DFT results

Task: estimate the r2SCAN result for Li2LuScO4 (P21/m).
Answer: net magnetic moment μ 0.00 μB per atom